DFT results

amorphous InGaZnO4, Zn atom (bonded to 4 O; 3.37 Å from the defect) at an O vacancy holding one H (charge +1; as H on metal; the missing O was bonded to 1 Ga and 2 Zn; nearest metals Zn at 1.9 Å, Zn at 2.1 Å, Ga at 2.1 Å, Zn at 2.8 Å and In at 3.3 Å) by r²SCAN (remark: such values missed their lab check; a learned potential made the glass; includes a lasting rearrangement of the glass; the sign means little, as η is near 1) -> quadrupole coupling C_Q of ⁶⁷Zn 20.5 MHz, field-gradient asymmetry η 0.97
CH3CH2CHC* → CH3CHCHC* + H* on the Al-terminated θ-CuAl2(001) surface by RPBE//rev-vdW-DF2 -> activation barrier from the adsorbed reactant 0.90 eV
clean ruthenium (0001) surface, reaction Mo(C6H6)2 → C12H11Mo* + H* (by C-H scission), simulation cell cross-section 1.01 nm² by optB88-vdW//r2SCAN+rVV10 (remark: r2SCAN+rVV10 missed its lab check on barriers; crowded by its periodic images; the adsorbed molecule has a nearly broken bond) -> activation barrier (from the adsorbed state) 1.15 eV
otherwise H-passivated (110) surface of Si, band of the Si-Si stretch of SiH3 bonded to Si (mixed with the motion of the slab's own bonds; one mode per cell) at the reacting site before the step SiH3* → SiH* + H2(g) (at two bonded surface atoms (Si-SiH3 and Si-H)), supercell cross-section 1.3 nm² by r2SCAN+rVV10 -> mean length of the stretching bonds 2.359 Å, Cartesian force constant between the bond's two atoms (along the bond) 8.3 eV/Å²
wurtzite zinc monoxide, Sb-on-Zn substitution (Sb_Zn), charge +2, spin 1/2, about C3v symmetry, nucleus: Zn with 4 O at 1.93 to 2.11 Å, 3.31 Å from the atom with the most spin, mean of 3 alike by DD-PBE0 on HSE06 geometries (remark: this charge is never the stable one; the isotropic part lacks core polarization) -> isotropic ⁶⁷Zn hyperfine coupling a -0.44 MHz, axial ⁶⁷Zn hyperfine coupling b (A∥ = a + 2b) 0.32 MHz
polar orthorhombic (Pca21) ZrO2 with Ta on 3.12% of the cation sites and N on 1.56% of the anion sites, stress-free, one quasi-random Zr31TaO63N cell by LDA (remark: not checked against measurements) -> mean optical permittivity 5.59
WS2 (4 ML, layer sequence AbA BcB AbA BcB), sites labeled bottom to top, uppercase for anions and lowercase for cations by optB86b-vdW (remark: not checked against measurements) -> mean electrostatic potential at layer 2's atoms minus layer 1's (from the bottom) -48.8 mV, mean electrostatic potential at layer 3's atoms minus layer 2's (from the bottom) 56.5 mV, mean electrostatic potential at layer 4's atoms minus layer 3's (from the bottom) -63.9 mV
amorphous indium-zinc oxide (2:1 In:Zn), O atom (bonded to 4 In; 3.14 Å from the defect) at interstitial H (charge -1; as H on metal; nearest metals In at 1.8 Å, In at 2.1 Å, In at 2.7 Å, Zn at 3.1 Å and Zn at 3.4 Å) by r²SCAN (remark: such values missed their lab check; a learned potential made the glass; usually not the lowest form at this charge) -> quadrupole coupling C_Q of ¹⁷O -1.75 MHz, field-gradient asymmetry η 0.37
wurtzite gallium mononitride, Sn-on-Ga substitution (Sn_Ga), charge +1, atom: Ga with 4 N at 1.93 to 1.97 Å, 3.2 Å from the defect by HSE06 ΔSCF on r2SCAN geometries (remark: such values missed their lab check, which had only other elements) -> core-level Ga 2p binding-energy shift (relative to the perfect crystal) 0.46 eV
gaseous SiH2FCl, name: chlorofluorosilane by B2GP-PLYP-D3(BJ)//ωB97X-D3(BJ) (remark: not checked against measurements; the ion is at best metastable) -> anion vertical detachment energy 2.23 eV
aqueous half-reaction [Fe(CH3N5)(OH)(H2O)4]²⁺ + e⁻ ⇌ [Fe(CH2N5)(H2O)5]⁺, ligand, in any protonation state: 5-aminotetrazolate by ωB97M-V/SMD//B3LYP-D4 with 12 explicit outer waters (remark: the method's mean absolute error on like measurements is 0.19 V) -> standard reduction potential vs SHE 0.87 V
gas-phase electron-impact dissociative ionization BiO + e⁻ → Bi⁺ + O + 2e⁻ by r2SCAN-D4//ωB97X-D3(BJ) (remark: not checked against measurements; an atom's spin-orbit lowering may be too small) -> thermochemical threshold energy at 0 K 11.16 eV
gas-phase ion-pair formation e⁻ + Sn(tBu)(NMe2) → Sn(NMe2)⁻ + tBu⁺ + e⁻ by PBE0-D3(BJ)//ωB97X-D3(BJ) (remark: not checked against measurements) -> thermochemical threshold energy at 0 K 7.81 eV
Ta (Im-3m), H-N pair (interstitial H and interstitial N), 108-site supercell by PBEsol on rescaled r2SCAN geometries (remark: not checked against measurements; only an order of magnitude, with no vibrational entropy) -> log10 of the equilibrium pairing constant (the pairs' concentration over the product of the lone atoms', all per host atom, in dilute solution at 100 °C) 1.2, log10 of the equilibrium pairing constant (the pairs' concentration over the product of the lone atoms', all per host atom, in dilute solution at 400 °C) 0.9
the reaction CNH* → CN* + H* on Cu(111) by optB88-vdW//rev-vdW-DF2 (remark: not checked against measurements) -> reaction energy (each species adsorbed separately) -0.19 eV
Ga2O3 in the amorphous phase, Ga atom (bonded to 5 O at 1.90 to 2.01 Å), quenched, defect-free, sample ID 3 by r2SCAN with semicore states (remark: such values missed their lab check; a learned potential made the glass; the sign means little, as η is near 1) -> quadrupole coupling C_Q of ⁷¹Ga -17.4 MHz